First-principles data

| Crystal | Space group | System | Theory | Remark | Result |
|---|---|---|---|---|---|
| In-Ga-O in the amorphous phase (In:Ga at. ratio 3:1) | - | O atom (bonded to 1 In and 2 Ga; 2.32 Å from the defect) at interstitial H (charge -1; as H on metal; nearest metals In at 1.8 Å, In at 2.3 Å, Ga at 2.4 Å, Ga at 2.6 Å and Ga at 2.9 Å) | r²SCAN | such values missed their lab check; a learned potential made the glass; it may ionize in a larger cell; usually not the lowest form at this charge | quadrupole coupling C_Q of ¹⁷O 5.73 MHz; field-gradient asymmetry η 0.19 |
| gas-phase dissociative ionization e⁻ + InMe(NMe2) → InMe + NMe2⁺ (rearranged) + 2 e⁻ | - | - | B2GP-PLYP-D3(BJ)//ωB97X-D3(BJ) | not checked against measurements | thermochemical threshold energy at 0 K 6.80 eV |
| TiN | Fm-3m, cubic | copper atoms randomly occupying titanium lattice sites, defect-to-lattice-site ratio 2.9:100, corresponding to 6% of the titanium positions | PBEsol | - | density of states at the Fermi level 0.38 states/(eV atom) |
| SiH3 adsorbed on Si-terminated Mo3Si(110) precovered with 14.8 F per nm² | - | slab area 1.35 × 10⁻¹⁴ cm² per cell | RPBE//rev-vdW-DF2 | the same calculation in rev-vdW-DF2 missed its lab check on clean surfaces; the surface itself rearranges; the layer rearranges into a lower form than its reference; the layer has a lower arrangement that the search missed; may include a further rebuilding of the surface | formation energy (against SiH4(g) and H2(g)) 0.71 eV; change in adsorption energy from the clean surface (positive if weaker) 1.39 eV |
| Ga-Zn-O in the amorphous phase (Ga:Zn at. ratio 1:5) | - | O atom (bonded to 4 Zn; to 5 Zn without the defect; 3.16 Å from the defect) at an O vacancy (charge +2; the missing O was bonded to 1 Ga and 2 Zn; nearest metals Ga at 2.4 Å, Zn at 2.7 Å, Zn at 2.7 Å, Zn at 2.7 Å and Zn at 2.8 Å) | r²SCAN | such values missed their lab check; a learned potential made the glass | quadrupole coupling C_Q of ¹⁷O 4.61 MHz; field-gradient asymmetry η 0.63 |
| In-Ga-O in the amorphous phase (In:Ga at. ratio 1:2) | - | Ga atom (bonded to 4 O; to 5 O without the defect; 1.86 Å from the defect) at an O vacancy (charge 0; the missing O was bonded to 1 In and 2 Ga; nearest metals Ga at 1.6 Å, In at 1.7 Å, Ga at 1.9 Å, Ga at 3.0 Å and Ga at 3.4 Å) | LAK on r2SCAN geometries | such values missed their lab check; a learned potential made the glass | quadrupole coupling C_Q of ⁷¹Ga -15.8 MHz |
| amorphous InGa3Zn2O8 capped with amorphous HfO2 | - | O atom (bonded to 3 Hf at 2.01 to 2.17 Å; 3.9 Å from the defect's centre; 3.0 Å into the amorphous HfO2 from the interface) at an O vacancy with added 2 F (charge 0; 0.3 Å into the amorphous HfO2 from the interface) in a stack | HSE06 | one small model of the interface | intrinsic-atomic-orbital (IAO) charge of O (ground state) -0.77 e |
| alpha-GaN | - | complex formed by a beryllium atom occupying a gallium lattice site and a silicon atom occupying a gallium lattice site, charge 0, Cs symmetry, local vibrational mode: the highest of 9, mainly a stretch of N-Si | r²SCAN | - | harmonic wavenumber 810 cm-1; harmonic wavenumber (³⁰Si in place of ²⁸Si at the defect's Si) 803 cm-1; harmonic wavenumber (¹⁵N in place of ¹⁴N at an N 1.76 Å from the defect's Si) 795 cm-1 |
| InGaZnO4 in the amorphous state | - | reaction In-O + H2 → In-H + H-O of one molecule with one In-O bond, one scissile bond of 2.09 Å picked for a low-energy TS, attacked In centre bearing 5 O, departing O bearing 1 Zn and 2 In at 93° and 132° to the scissile bond | rev-vdW-DF2 on r2SCAN+rVV10 geometries | not checked against measurements; a learned potential made the glass; other bonds change too; the search is unsure in glasses with a metal; includes a lasting rearrangement of the glass | energy of the molecule beside the bond before it reacts (relative to the free gas and the empty glass) 0.50 eV |
| Langmuir–Hinshelwood step ZrBr2* + H* → ZrBr* + HBr* on Si-terminated ZrSi2(021) (axes c < a < b) | - | - | RPBE//rev-vdW-DF2 | only an estimate, as no saddle converged; the top lies below the separated reactants or products | activation barrier from the separately adsorbed reactants 1.88 eV |
| monoclinic ZrO2 | P21/c | Mg on Zr's site next to Ta on Zr's site, charge -2, spin 1/2, about C1 symmetry, nucleus: Zr with 7 O at 1.98 to 2.37 Å, 3.87 Å from the atom with the most spin | PBEsol on HSE06 geometries | - | net spin on the atom (in its Voronoi cell) 0.051 electrons |
| Ga substituting for Si near the Si3N4/GaN interfaces on both polar faces | - | Ga-face (0001) GaN/a-Si3N4 interface 1, site 4.0 Å into the Si3N4, bonded to 4 N | HSE06 | one site in one model; a metastable level; the glass itself may hold the carrier; this method missed its lab check | vertical level above valence band of GaN (charge 0 to -1) 1.64 eV; relaxation energy after the vertical transition (charge 0 to -1) 0.81 eV; mass-weighted displacement ΔQ between the charge states (0/-1) 1.8 amu^½ Å |
| amorphous InGaZnO_x (In/Ga/Zn molar ratio 1/2/1) | - | O atom (bonded to 1 In, 1 Ga and 2 Zn; 3.18 Å from the defect) at an O vacancy (charge 0; the missing O was bonded to 2 Ga and 2 Zn; nearest metals Ga at 1.3 Å, Zn at 1.8 Å, Zn at 2.0 Å, Ga at 2.4 Å and Ga at 3.2 Å) | LAK on r2SCAN geometries | such values missed their lab check; a learned potential made the glass; includes a lasting rearrangement of the glass | quadrupole coupling C_Q of ¹⁷O 2.75 MHz |
| RuTi | Pm-3m | In migration by the vacancy mechanism, on Ti's site, paired with a vacancy of Ti | r²SCAN | not checked against measurements | solute-vacancy binding energy (positive if they attract) -0.09 eV |
| cubic-phase TaN (100) surface, bare before adsorption, with 10.4 × 10¹⁴ H atoms/cm² adsorbed | - | removal of one surface atom as TaH(g), periodic surface cell, 0.77 nm² in area | rev-vdW-DF2//r2SCAN+rVV10 | not checked against measurements; a rebuilt layer, which a real surface needn't reach; an upper bound; r2SCAN+rVV10's magnetism here may be an artefact; the slab may be too thin; the starting surface has a lower form | removal energy (at the easiest site found, with any ligands taken from the surface) 8.62 eV |
| 4H-SiC | - | complex formed by a magnesium atom occupying a silicon lattice site and a silicon-on-carbon antisite, 4H polytype, charge +1, spin 1/2, on the hexagonal site of Si and the quasi-cubic site of C, about Cs symmetry, nucleus: Si with 3 C at 1.86 to 1.89 Å and 1 Si at 2.47 Å, 2.47 Å from the atom with the most spin, mean of 2 alike | PBEsol on HSE06 geometries | this charge is never the stable one | net spin on the atom (in its Voronoi cell) 0.142 electrons |
| amorphous InGaZnO_x (In/Ga/Zn molar ratio 2/1/3) | - | O atom (bonded to 1 In, 1 Ga and 2 Zn; 3.90 Å from the defect) at interstitial H (charge +1; as a hydroxyl; nearest metals In at 2.5 Å, In at 2.6 Å, Ga at 2.6 Å, Zn at 2.7 Å and In at 2.7 Å) | r²SCAN | such values missed their lab check; a learned potential made the glass | quadrupole coupling C_Q of ¹⁷O -2.33 MHz; field-gradient asymmetry η 0.40 |
| In-Zn-O in the amorphous phase (In:Zn at. ratio 2:1) | - | O atom (bonded to 3 In and 1 Zn at 1.93 to 2.39 Å), quenched structure 5, no defects | HSE06 on r2SCAN geometries | such values missed their lab check; a learned potential made the glass | quadrupole coupling C_Q of ¹⁷O 2.79 MHz |
| GeS2 in the amorphous state | - | one Kr atom, at the transition state in the bottleneck of one simulation cell, centered 2.36 Å from the nearest atom of the unperturbed glass, shortest contact Kr···S 3.19 Å | r2SCAN+rVV10 | a learned potential made the glass; what the saddle joins is unconfirmed; the barrier is only a lower bound for its path | Bader charge of Kr -0.01 e; largest displacement of an atom of the glass 0.85 Å; strain energy of the glass 0.67 eV |
| anatase TiO2 | - | nickel atom occupying a titanium lattice site, charge +2, spin 1, about C2 symmetry, nucleus: Ti with 6 O at 1.81 to 2.16 Å, 2.16 Å from the atom with the most spin, mean of 2 alike | PBEsol on HSE06 geometries | not checked against measurements; a lower, rearranged state exists | quadrupole coupling eQVzz/h of ⁴⁷Ti 27.9 MHz |
| isolated Mo adatom on Al(111) with 25% Bi in the top layer | - | - | r2SCAN+rVV10 | this method missed its lab check on metal adatoms; a lower site may have been missed; the adatom is metastable, as it's lower once it enters or rearranges the surface; the adatom is partly embedded, or the surface buckles under it; the added element's arrangement is assumed | adsorption energy from the free atom (negative if bound) -3.813 eV |
| isolated Cu adatom at a close-packed step edge of Pt(100) | - | - | r2SCAN+rVV10 | this method missed its lab check on barriers; the program warned about an electronic state | hopping barrier on the upper terrace 0.821 eV; hopping barrier along the step's foot 0.589 eV; barrier for descending the step by a hop, from its upper edge 0.904 eV; Ehrlich-Schwoebel barrier by a hop (descent saddle less terrace saddle) 0.129 eV; barrier for descending the step by exchange, from its upper edge 1.141 eV; Ehrlich-Schwoebel barrier by exchange (descent saddle less terrace saddle) 0.366 eV |
| wurtzite AlN with 12.5% Li and 25% Hf on the cation sublattice | - | no applied stress, one quasirandom Al30Hf12Li6N48 supercell, single-domain homogeneous reversal by way of the h-BN-type structure | HSE06 on r2SCAN+rVV10 geometries | - | calculated band gap (at the transition state) 2.75 eV |
| In-Ga-O in the amorphous phase (In:Ga at. ratio 1:5) | - | Ga atom (bonded to 5 O; 3.05 Å from the defect) at interstitial H (charge -1; as H on metal; nearest metals Ga at 1.6 Å, In at 2.1 Å, Ga at 3.0 Å, Ga at 3.0 Å and Ga at 3.3 Å) | LAK on r2SCAN geometries | such values missed their lab check; a learned potential made the glass; usually not the lowest form at this charge | quadrupole coupling C_Q of ⁷¹Ga 23.4 MHz |
| amorphous InGaZnO_x (In/Ga/Zn molar ratio 1/4/1) | - | O atom (of a hydroxyl; neighbours Ga at 1.91 Å (which has 5 O), In at 2.22 Å (5 O), Ga at 2.30 Å (5 O); H at 1.022 Å; 1.02 Å from the defect) at interstitial H (charge +1; as a hydroxyl; nearest metals Ga at 2.3 Å, In at 2.5 Å, In at 2.5 Å, Ga at 2.6 Å and Ga at 2.8 Å) | r²SCAN | such values missed their lab check; a learned potential made the glass; the sign means little, as η is near 1 | quadrupole coupling C_Q of ¹⁷O 3.12 MHz; field-gradient asymmetry η 0.82 |
| diamond cubic Si | Fd-3m | Zn on Si's site next to interstitial Cr, net spin 3 μB at charge +1 and 4 μB at charge 0 | DD-r2SCAN | - | mass-weighted displacement ΔQ between the charge states (+1/0) 1.26 amu^½ Å; largest displacement of an atom between the charge states (+1/0) 0.08 Å |
| a single Cr adatom at a close-packed step of Cu(100) | - | - | transition-state theory on PBEsol with r2SCAN+rVV10's prefactor | the same calculation in r2SCAN+rVV10 missed its lab check on barriers | rate per path of hopping on the terrace (25 °C) 96000 s⁻¹; rate per path of hopping on the terrace (100 °C) 3.1e+06 s⁻¹; rate per path of hopping on the terrace (250 °C) 1.6e+08 s⁻¹; rate per path of hopping on the terrace (400 °C) 1.5e+09 s⁻¹ |
| wurtzite AlN | P63mc | vanadium (V, which isn't a vacancy) on Al's site, charge -1, spin 3/2, about C1 symmetry, nucleus: Al with 4 N at 1.83 to 1.91 Å, 3.11 Å from the atom with the most spin | HSE06 | - | quadrupole coupling eQVzz/h of ²⁷Al -5.34 MHz; field-gradient asymmetry η 0.23; net spin on the atom (in its Voronoi cell) 0.029 electrons; net s spin on the atom (in its PAW sphere) 0.002 electrons; net p spin on the atom (in its PAW sphere) 0.004 electrons; net d spin on the atom (in its PAW sphere) 0.004 electrons |
| beta-Ga2O3 | C2/m | Ca on Ga's site next to Ti on Ga's site, charge +1, spin 1/2, on the Ga site with 6 O at a mean 2.00 Å and the Ga site with 6 O at a mean 2.00 Å, about C1 symmetry, nucleus: Ga with 4 O at 1.80 to 1.91 Å, 1.91 Å from the atom with the most spin | r2SCAN on HSE06 geometries | the isotropic part lacks core polarization; in a test radical the isotropic part was over 25% off the all-electron value | isotropic ⁶⁹Ga hyperfine coupling a -74.0 MHz; axial ⁶⁹Ga hyperfine coupling b (A∥ = a + 2b) 1.55 MHz |
| hydroxyl-terminated monoclinic HfO2(-111) with 2.3 terminal and 2.3 bridged OH per nm² | - | band of the skeletal bend at CH bonded to two C and Hf (the lower in wavenumber of 2 such; 4 modes per cell) at the reacting site after the step O-H* + HfCp2Cl2 → O-Hf(C5H5)2Cl* + HCl, computational cell 1.3 nm² in area | rev-vdW-DF2 | such values missed their lab check in r2SCAN+rVV10; the product may have lower forms | harmonic wavenumber (intensity-weighted mean) 600 cm-1 |
| amorphous In-Ga oxide (In:Ga = 2:1) | - | O atom (bonded to 2 In and 1 Ga; to 2 In and 2 Ga without the defect; 2.03 Å from the defect) at an O vacancy (charge 0; the missing O was bonded to 3 In and 1 Ga; nearest metals In at 2.0 Å, In at 2.1 Å, In at 2.1 Å, Ga at 2.3 Å and Ga at 4.0 Å) | r²SCAN | such values missed their lab check; a learned potential made the glass; it may ionize in a larger cell | quadrupole coupling C_Q of ¹⁷O 5.32 MHz; field-gradient asymmetry η 0.49 |
| surface reaction CH3CH2I_ads → CH3CHI_ads + H_ads on Mo(110) with 2.7 × 10¹⁴ cm⁻² of preadsorbed CH2CHCH2 | - | slab area 1.12 × 10⁻¹⁴ cm² per cell | harmonic transition-state theory on r2SCAN+rVV10//rev-vdW-DF2 | the same calculation in rev-vdW-DF2 missed its lab check on clean surfaces' barriers; the barrier may be too high, as the path starts above the reactants' lowest state; any barrier to entering the layer is left out; may be too fast, as any rise to the separated fragments isn't counted; a reactant or product has no intact minimum; further bonds break past the saddle | log10 of the reaction probability per collision from the gas (300 °C, if the layer doesn't block it) -0.3 |